Relaxed structures from a DFT study of perovskite BaZrO3 with 1 Y for Zr and 1 F for O in 8 formula units; lowest arrangement found, stress-free

They can include metastable forms, forms that only their symmetry keeps from distorting, and reference structures, such as a clean host or a free molecule. Many lattices were held, and may come from another functional. Learned potentials proposed many of the starting structures, and made any amorphous part.

A crystal, started in the perovskite structure (8 Ba, 1 F, 23 O, 1 Y and 7 Zr atoms), loosely relaxed in PBEsol with the lattice free:
40
Lattice="8.3942 -0.0047 -0.0129 -0.0047 8.3881 0.004 -0.013 0.004 8.4036" pbc="T T T"
Ba 8.32 4.145 0.011
O 2.11 6.596 0.014
O 2.205 4.136 1.801
O 4.199 1.939 2.047
Zr 2.099 2.044 2.044
Zr 6.294 2.056 2.039
O -0.003 2.176 2.045
O 8.382 6.125 2.032
Zr 6.295 6.244 2.038
Zr 2.097 6.252 2.04
O 4.209 6.357 2.041
O 6.383 8.347 1.971
O 6.184 4.145 2.127
O 1.993 8.363 2.302
O 6.289 1.96 4.137
Ba 4.217 4.178 4.119
Ba 8.378 4.164 4.1
O 2.097 6.013 4.079
O 6.285 6.333 4.128
Ba 4.265 8.336 4.064
Ba 8.352 8.335 4.116
O 2.083 2.254 4.163
F 2.397 0.017 5.978
O 0.005 1.745 6.243
Zr 6.288 2.043 6.238
O 6.554 4.134 6.154
Zr 6.292 6.252 6.241
O 8.316 6.613 6.223
Zr 2.068 2.164 6.268
O 4.173 2.28 6.254
O 4.258 5.977 6.255
Y 2.073 6.186 6.265
O 6.006 8.361 6.323
O 1.772 4.077 6.53
O 2.097 1.769 8.335
O 6.288 2.155 8.344
Ba 4.228 4.166 8.357
O 6.297 6.149 8.353
Ba 4.204 8.339 8.382
Ba 8.354 8.329 8.369

A crystal, started in the perovskite structure (Ba8YZr7O23F), relaxed in PBEsol with the lattice free:
{"group": "Cm", "cell": {"a": 11.897, "b": 11.859, "c": 8.388, "beta": 90.08}, "sites": [["Ba", "2a", 0.0029, 0.5, 0.004], ["Ba", "2a", 0.0087, 0.5, 0.5023], ["Ba", "2a", 0.4903, 0.5, 0.0031], ["Ba", "2a", 0.4966, 0.5, 0.4989], ["Ba", "4b", 0.2479, 0.253, 0.5004], ["Ba", "4b", 0.2504, 0.2534, 0.0031], ["F", "2a", 0.2156, 0, 0.9951], ["O", "2a", 0.24, 0.5, 0.0017], ["O", "2a", 0.2612, 0.5, 0.5026], ["O", "2a", 0.2853, 0, 0.5113], ["O", "4b", 0.0208, 0.2395, 0.0002], ["O", "4b", 0.1206, 0.1293, 0.2826], ["O", "4b", 0.1246, 0.3754, 0.7391], ["O", "4b", 0.1246, 0.3762, 0.2651], ["O", "4b", 0.1263, 0.1247, 0.7268], ["O", "4b", 0.3734, 0.1248, 0.7879], ["O", "4b", 0.3738, 0.3759, 0.2405], ["O", "4b", 0.3747, 0.3754, 0.7644], ["O", "4b", 0.3778, 0.1298, 0.2096], ["O", "4b", 0.4786, 0.2405, 0.504], ["Y", "2a", 0.2515, 0, 0.2598], ["Zr", "2a", 0.2493, 0.5, 0.2524], ["Zr", "2a", 0.2497, 0.5, 0.7517], ["Zr", "2a", 0.2522, 0, 0.7392], ["Zr", "4b", 0.4991, 0.2497, 0.2517], ["Zr", "4b", 0.4995, 0.2501, 0.7533]]}

A crystal, started in the perovskite structure (Ba8YZr7O23F), relaxed in r2SCAN+rVV10 with the lattice free:
{"group": "Cm", "cell": {"a": 11.935, "b": 11.905, "c": 8.424, "beta": 90.06}, "sites": [["Ba", "2a", 0.0031, 0.5, 0.004], ["Ba", "2a", 0.0072, 0.5, 0.5018], ["Ba", "2a", 0.4924, 0.5, 0.0035], ["Ba", "2a", 0.4964, 0.5, 0.4992], ["Ba", "4b", 0.2484, 0.253, 0.5003], ["Ba", "4b", 0.2498, 0.2529, 0.0034], ["F", "2a", 0.2208, 0, 0.9952], ["O", "2a", 0.2427, 0.5, 0.0017], ["O", "2a", 0.2583, 0.5, 0.5026], ["O", "2a", 0.2802, 0, 0.5115], ["O", "4b", 0.0168, 0.2408, 0.0001], ["O", "4b", 0.1205, 0.1292, 0.2754], ["O", "4b", 0.1246, 0.3753, 0.7421], ["O", "4b", 0.1248, 0.3761, 0.262], ["O", "4b", 0.126, 0.1245, 0.7324], ["O", "4b", 0.3735, 0.1247, 0.7834], ["O", "4b", 0.3737, 0.3758, 0.244], ["O", "4b", 0.3746, 0.3753, 0.7608], ["O", "4b", 0.3781, 0.1298, 0.2153], ["O", "4b", 0.4826, 0.2417, 0.504], ["Y", "2a", 0.2513, 0, 0.2596], ["Zr", "2a", 0.2494, 0.5, 0.2523], ["Zr", "2a", 0.2497, 0.5, 0.7518], ["Zr", "2a", 0.2519, 0, 0.7396], ["Zr", "4b", 0.4992, 0.2497, 0.2517], ["Zr", "4b", 0.4995, 0.25, 0.7535]]}

A crystal, started in the perovskite structure (Ba8YZr7O23F), relaxed in LDA with the lattice free:
{"group": "Cm", "cell": {"a": 11.812, "b": 11.762, "c": 8.317, "beta": 90.09}, "sites": [["Ba", "2a", 0.003, 0.5, 0.0039], ["Ba", "2a", 0.0089, 0.5, 0.5023], ["Ba", "2a", 0.4904, 0.5, 0.0033], ["Ba", "2a", 0.4967, 0.5, 0.499], ["Ba", "4b", 0.2478, 0.2529, 0.5005], ["Ba", "4b", 0.2502, 0.2532, 0.003], ["F", "2a", 0.2144, 0, 0.9951], ["O", "2a", 0.239, 0.5, 0.0017], ["O", "2a", 0.2625, 0.5, 0.5026], ["O", "2a", 0.2868, 0, 0.5111], ["O", "4b", 0.0221, 0.2391, 0.0004], ["O", "4b", 0.1207, 0.1291, 0.284], ["O", "4b", 0.1245, 0.3761, 0.2665], ["O", "4b", 0.1245, 0.3753, 0.7377], ["O", "4b", 0.1263, 0.1247, 0.7258], ["O", "4b", 0.3734, 0.1248, 0.7897], ["O", "4b", 0.3738, 0.3758, 0.2394], ["O", "4b", 0.3747, 0.3753, 0.7656], ["O", "4b", 0.3777, 0.1297, 0.207], ["O", "4b", 0.4773, 0.2403, 0.5039], ["Y", "2a", 0.2516, 0, 0.2594], ["Zr", "2a", 0.2493, 0.5, 0.2524], ["Zr", "2a", 0.2497, 0.5, 0.7517], ["Zr", "2a", 0.2523, 0, 0.7398], ["Zr", "4b", 0.499, 0.2497, 0.2517], ["Zr", "4b", 0.4994, 0.25, 0.7534]]}
